Computed values

lanthanum indate (LaInO3) [P21/m], neutral O vacancy (site 3 of 3), 30-atom cell, from the pure elements | HSE06 hybrid DFT | defect formation enthalpy ΔH_f: 3.91 eV
SrCa5Ag6 [P2/m], neutral Ca vacancy (site 1 of 3), 24-atom cell, from the pure elements | r2SCAN+rVV10 | defect formation enthalpy ΔH_f: 0.69 eV
Cu6InSi [Pmm2], neutral H in an interstitial position, 32-atom cell, from the pure elements | DFT (PBEsol) | defect formation enthalpy ΔH_f: 0.61 eV
Pb7Se3Te4 [P1], neutral Te vacancy (site 1 of 4), 42-atom cell, from the pure elements | DFT-LDA (remark: doubtful: it includes the strain energy of another functional's geometry) | defect formation enthalpy ΔH_f: 2.43 eV
Cd7HgS7Se [Cm], neutral S vacancy (site 4 of 5), 32-atom cell, from the pure elements | MACE-MPA-0+D3(BJ) (machine-learned potential) | defect formation enthalpy ΔH_f: 2.71 eV
Y5Hf3N8 [R-3m], neutral Y vacancy (site 1 of 3), 32-atom cell, from the pure elements | TM (remark: doubtful: it includes the strain energy of another functional's geometry) | defect formation enthalpy ΔH_f: 5.15 eV
ZrRuAu2 [P4/mmm], neutral Au-on-Ru antisite defect, 32-atom cell, from the pure elements | rMS-RPBEl (remark: doubtful: it includes the strain energy of another functional's geometry) | defect formation enthalpy ΔH_f: 1.04 eV
Sc4Sb3Te [Cmmm], neutral Sb vacancy (site 1 of 2), 32-atom cell, from the pure elements | WC (remark: doubtful: it includes the strain energy of another functional's geometry) | defect formation enthalpy ΔH_f: 3.48 eV
Ga7As3Sb4 [Cm], neutral Sb-on-Ga antisite defect (site 4 of 7), 42-atom cell, from the pure elements | DFT-LDA (remark: doubtful: it includes the strain energy of another functional's geometry) | defect formation enthalpy ΔH_f: 1.48 eV
WMo2VTe8 [P-6m2], neutral H in an interstitial position, 36-atom cell, from the pure elements | MACE-MPA-0 (machine-learned potential) (remark: doubtful: it includes the strain energy of another functional's geometry) | defect formation enthalpy ΔH_f: -0.08 eV
TiW3 [Fm-3m], neutral Ti-on-W antisite defect (next to 8 W), 32-atom cell, W-rich | rev-vdW-DF2 (remark: doubtful: it includes the strain energy of another functional's geometry) | defect formation enthalpy ΔH_f: 0.90 eV
ZrSSe [P2/m], neutral S-on-Se antisite defect, 24-atom cell, from the pure elements | r2SCAN+D3(BJ) | defect formation enthalpy ΔH_f: -0.46 eV
HfTi2VN4 [P4mm], neutral N vacancy (next to 4 Hf, 1 Ti and 1 V), 32-atom cell, from the pure elements | MACE-MPA-0 (machine-learned potential) | defect formation enthalpy ΔH_f: 3.02 eV
Bi2Sb2STe5, neutral Bi vacancy (next to 2 S and 4 Te) in a sheet, 20-atom cell, from the pure elements | r2SCAN+D3(BJ) (remark: doubtful: it includes the strain energy of another functional's geometry) | defect formation enthalpy ΔH_f: 1.86 eV
MgGa2SnN4 [Pm], neutral Ga vacancy (site 2 of 2), 32-atom cell, from the pure elements | HSE06 hybrid DFT (remark: doubtful: it includes the strain energy of another functional's geometry) | defect formation enthalpy ΔH_f: 7.09 eV
Ni4AuIn [F-43m], neutral In vacancy, 24-atom cell, from the pure elements | r2SCAN+rVV10 (remark: not the ground state; doubtful) | defect formation enthalpy ΔH_f: 2.51 eV
ScFe4Si2 [P42/mnm], neutral Si-on-Fe antisite, 28-atom cell, from the pure elements | r2SCAN meta-GGA (remark: doubtful: it includes the strain energy of another functional's geometry) | defect formation enthalpy ΔH_f: -0.81 eV
hexagonal Laves phase Be2W, neutral Be vacancy (site 1 of 2), 36-atom cell, W-rich | PET-OMat-S (machine-learned potential) | defect formation enthalpy ΔH_f: 2.06 eV
ordered Cd0.5Hg0.5Se [I-42d], neutral Cd self-interstitial, 32-atom cell, from the pure elements | HSE06 hybrid DFT (remark: doubtful: it includes the strain energy of another functional's geometry) | defect formation enthalpy ΔH_f: 1.37 eV
Sr2RhCoSi2 [P-4m2], neutral Sr vacancy, 24-atom cell, from the pure elements | DFT (PBEsol) | defect formation enthalpy ΔH_f: 2.55 eV
aluminum thiophosphate (AlPS4) [C2/m], neutral P self-interstitial, 48-atom cell, from the pure elements | BLYP+D3 (remark: doubtful: it includes the strain energy of another functional's geometry) | defect formation enthalpy ΔH_f: 2.71 eV
TiVSi4 [C2/m], neutral Ti vacancy, 36-atom cell, from the pure elements | DFT-LDA (remark: doubtful: it includes the strain energy of another functional's geometry) | defect formation enthalpy ΔH_f: 2.45 eV
Ag2SnSiTe4 [Fmm2], neutral Ag interstitial, 32-atom cell, from the pure elements | r2SCAN meta-GGA | defect formation enthalpy ΔH_f: 1.12 eV
Cu2MnSiSe4 [I-42m], neutral Cu vacancy, 32-atom cell, from the pure elements | r2SCAN+rVV10 | defect formation enthalpy ΔH_f: 0.29 eV